Crystal & Space group & Case & Theory & Remark & Result \\
\hline
(11$\bar{2}$0) InAlO$_{3}$ surface & R3m & 8.1 Å slab & r2SCAN meta-GGA & - & mean nearest-neighbour (NN) spacing 1.886 Å; film thickness measured between the outermost atomic centers 7.958 Å; closest atom–atom distance 1.715 Å \\
Zr$_{6}$AlSn & Pm$\bar{3}$ & Zn-on-Al substitution, site fraction 1/4 & DFT-LDA & doubtful: it includes the strain energy of another functional's geometry & ΔE$_{sub}$ 0.61 eV \\
Sn2Ge2S4TeSe3 & - & sheet & PET-MAD-S 1.6 (machine-learned potential) & - & enthalpy of mixing from the two-dimensional end members SnGeS$_{2}$Se$_{2}$ and SnGeS$_{2}$Te$_{2}$ of the same structure type 0.169 meV per atom \\
(11$\bar{2}$0) ordered Hg$_{0.5}$Mg$_{0.5}$Te surface & R3m & 6.9 Å slab & DFT-LDA & - & CBM depth below vacuum 4.26 eV \\